Calculated properties

Within r²SCAN+SOC, Ti2Nb2CN3 (010) (#12) (thickness t = 7.6 Å) is found to have a work function of 3.24 eV.
Within HSE, TiIrCoAl (110) (#99) (thickness t = 4.3 Å) is found to have a work function of 4.70 eV.
Within r²SCAN+SOC, W2Mo (101) (#139) (thickness t = 11.9 Å) is found to have a work function of 4.11 eV.
Within GGA-PBEsol, a film with its surfaces parallel to the (100) planes of CeCu2Si2 (about 8 Å thick, with neodymium in place of the outermost cerium) is found to have a work function of 3.90 eV.
Within GGA-PBEsol, a film with its surfaces parallel to the (100) planes of IrCu (film thickness ~11 Å, {111}-oriented with respect to the parent cubic axes) is found to have a work function of 5.33 eV.
Within r²SCAN+rVV10, VW3Cr4 (110) (#123) (thickness t = 8.4 Å) is found to have a work function of 4.96 eV.
Within r²SCAN, the (001) surface of Ag6Al (C2/m) (18.8 Å film) is found to have a work function of 4.02 eV.
Within DFT-LDA, Ni3Sb (100) (#139) (thickness t = 5.5 Å) is found to have a work function of 4.72 eV.
Within DFT-LDA, a 2D slab of GeSeTe (#156) (number of layers: 2) (remark: doubtful) is found to have a work function of 5.25 eV.
Within HISS, LuCo2Ge2 (100) (#139) (thickness t = 7.7 Å) is found to have a work function of 4.23 eV.
Ca2CuFeO3Se (100) (#129) (thickness t = 7.6 Å) was studied in GGA-PBEsol, where its work function equals 3.72 eV.
Within DFT-LDA, Ag8Cu (0001) (#162) (thickness t = 13.9 Å) is found to have a work function of 4.88 eV.
Zr3RhNi2Ga3 (10-10) (#189) (thickness t = 12.0 Å) was studied in r²SCAN, where its work function equals 3.98 eV.
FeCoPt (110) (#107) (thickness t = 9.5 Å) was studied in HSEsol, where its work function equals 4.68 eV.
Within r²SCAN, Ca2LaAg2Ge2 (11-20) (#166) (thickness t = 9.1 Å) is found to have a work function of 3.12 eV.
The (101) surface of PdAg4Zn5 (P4/mmm) (12.1 Å film) was studied in r²SCAN+SOC, where its work function equals 4.15 eV.
Within DFT-LDA, Ni8Te (001) (#139) (thickness t = 7.2 Å) is found to have a work function of 4.66 eV.
Within r²SCAN-L, PdAg3 (10-10) (#194) (thickness t = 9.8 Å) is found to have a work function of 4.44 eV.
Within HISS, the (001) surface of CoNiSi (Pnma) (3.5 Å film) (remark: doubtful) is found to have a work function of 4.03 eV.
VCuAl (001) (#129) (thickness t = 8.4 Å) was studied in HSE (remark: doubtful), where its work function equals 4.46 eV.
The (110) surface of Rh2Pt (I4/mmm) (9.5 Å film) was studied in r²SCAN+SOC, where its work function equals 5.29 eV.
The (110) surface of CaLa5 (P4/mmm) (5.1 Å film) was studied in GGA-PBEsol, where its work function equals 2.95 eV.
Within GGA-PBEsol, HfCoSi (100) (#129) (thickness t = 7.4 Å) is found to have a work function of 4.15 eV.
A film with its surfaces parallel to the (001) planes of La3Ag2Al4 (~8 Å thick, indexed on the ordered crystal's axes, outermost Al replaced by Zn) was studied in GGA-PBEsol, where its work function equals 3.06 eV.